Computed values

TaNbCu2Al2 (space group Amm2) / DFT (r2SCAN) / density ρ: 8.72 g/cm³ / energy relative to competing phases: 37 meV/atom / cohesive energy: 5.21 eV atom⁻¹ / DOS(EF): 0.45 per eV per atom
Mg3SeS2 (space group P-3m1) / DFT (r2SCAN) / density ρ: 3.22 g/cm³ / energy relative to competing phases: 15 meV/atom / cohesive energy: 3.85 eV atom⁻¹
Zr3Ca2O8 (space group C2/m, #12) / DFT (r2SCAN) / density ρ: 4.30 g/cm³ / energy relative to competing phases: 59 meV/atom / cohesive energy: 6.94 eV atom⁻¹
Au2TeS2 (space group C2/m, #12) / r2SCAN+rVV10 / density ρ: 9.41 g/cm³ / energy relative to competing phases: 237 meV/atom / cohesive energy: 3.11 eV atom⁻¹ / DOS(EF): 0.46 per eV per atom
alpha-Mg2SiO4 / DFT (r2SCAN) / density ρ: 3.23 g/cm³ / energy relative to competing phases: -28 meV/atom / cohesive energy: 5.86 eV atom⁻¹ [experimental value: density 3.21 g/cm³ (forsterite, given as specific gravity)]
Zn3Y2 (space group Immm, #71) / DFT (r2SCAN) / density ρ: 5.90 g/cm³ / energy relative to competing phases: 75 meV/atom / cohesive energy: 2.88 eV atom⁻¹ / DOS(EF): 0.78 per eV per atom
AlNi3Sc3 (space group Cmcm, #63) / DFT (r2SCAN) / density ρ: 4.96 g/cm³ / energy relative to competing phases: 29 meV/atom / cohesive energy: 4.76 eV atom⁻¹ / DOS(EF): 0.57 per eV per atom
SnAlCuS4 (space group Imma, #74) / r2SCAN+rVV10 / density ρ: 4.27 g/cm³ / energy relative to competing phases: -16 meV/atom / cohesive energy: 4.17 eV atom⁻¹ [experimental value: SnAlCuS4 (α, cubic): density 4.171 g/cm³ (calculated from X-ray cell)]
ZnCdSeS (space group R3m, #160) / DFT (r2SCAN) / density ρ: 5.01 g/cm³ / energy relative to competing phases: 86 meV/atom / cohesive energy: 2.79 eV atom⁻¹
AuPt3 (space group R-3m, #166) / DFT (r2SCAN) / density ρ: 20.56 g/cm³ / energy relative to competing phases: 30 meV/atom / cohesive energy: 5.09 eV atom⁻¹ / DOS(EF): 1.26 per eV per atom
In2Fe2Bi2O9 (space group Pbam, #55) / r2SCAN+U / density ρ: 6.86 g/cm³ / energy relative to competing phases: 78 meV/atom
SrZnO2 (space group Pnma) / DFT (r2SCAN) / density ρ: 5.59 g/cm³ / energy relative to competing phases: -13 meV/atom / cohesive energy: 4.56 eV atom⁻¹
Al4Fe8Y (space group I4/mmm, #139) / DFT (r2SCAN) / density ρ: 5.87 g/cm³ / energy relative to competing phases: 80 meV/atom / cohesive energy: 4.47 eV atom⁻¹ / DOS(EF): 0.60 per eV per atom
ULi2S3 (space group C2/m, #12) / DFT (r2SCAN) / density ρ: 4.79 g/cm³ / energy relative to competing phases: -23 meV/atom / cohesive energy: 4.61 eV atom⁻¹ / DOS(EF): 0.17 per eV per atom
Al2MgGeN4 (space group Pmn21, #31) / DFT (r2SCAN) / density ρ: 3.89 g/cm³ / energy relative to competing phases: 5 meV/atom / cohesive energy: 5.17 eV atom⁻¹
Pt2Te3 (space group R-3m) / r2SCAN+rVV10 / density ρ: 10.70 g/cm³ / energy relative to competing phases: -2 meV/atom / cohesive energy: 4.37 eV atom⁻¹ / DOS(EF): 0.26 per eV per atom
Zr5As2Te4 (space group R-3m) / r2SCAN+rVV10 / density ρ: 6.90 g/cm³ / energy relative to competing phases: 12 meV/atom / cohesive energy: 5.33 eV atom⁻¹ / DOS(EF): 0.29 per eV per atom
GaSiO3 (space group I41/a, #88) / DFT (r2SCAN) / density ρ: 3.08 g/cm³ / energy relative to competing phases: 133 meV/atom / cohesive energy: 5.59 eV atom⁻¹
SrMg2As2 (space group P-3m1) / DFT (r2SCAN) / density ρ: 3.79 g/cm³ / energy relative to competing phases: -125 meV/atom / cohesive energy: 3.35 eV atom⁻¹
SnIn5Sb3Te (space group P1, #1) / r2SCAN+rVV10 / density ρ: 5.60 g/cm³ / energy relative to competing phases: 10 meV/atom / cohesive energy: 2.96 eV atom⁻¹
hexagonal Bi2Ge2Te5 (space group P-3m1) / vdW-DF-cx / density ρ: 7.30 g/cm³ / energy relative to competing phases: 6 meV/atom [experimental value: density 7.244 g/cm³ (trigonal, calculated from lattice parameters)]
ZnKAs (space group P-6m2, #187) / DFT (r2SCAN) / density ρ: 3.76 g/cm³ / energy relative to competing phases: 9 meV/atom / cohesive energy: 2.33 eV atom⁻¹
rocksalt ZrN / DFT (r2SCAN) / density ρ: 7.25 g/cm³ / energy relative to competing phases: 16 meV/atom / cohesive energy: 7.18 eV atom⁻¹ / DOS(EF): 0.32 per eV per atom [experimental value: density 7.349 g/cm³ (NaCl type, X-ray density), cohesive energy 7.52 eV per atom (NaCl type)]
Tm2CdGe2 (space group P4/mbm) / DFT (r2SCAN) / density ρ: 9.27 g/cm³ / energy relative to competing phases: -21 meV/atom / DOS(EF): 0.27 per eV per atom